First-principles data

Formula	Symmetry	Case	Theory	Remark	Result
ScRh2Si	I4/mmm	-	r²SCAN	-	formation energy -1.01 eV/atom
Cu2MgP2O8	C2	neutral vacancy on the Cu sublattice (site 1 of 2), 52 atoms/cell	r²SCAN	-	average outward displacement of the defect's nearest neighbors -0.029 angstrom; maximum host-atom displacement 1.665 angstrom
AlCuSTe	I2_12_12_1	Cd substitutional on Al, 1 out of 8	PET-OMAD-S (machine-learned potential)	-	substitution energy 0.77 eV
AlGa4Ni	I4/mcm	-	r²SCAN	doubtful	density of electronic states g(E) within roughly 0.4 eV on either side of the Fermi level 0.192 states/eV per atom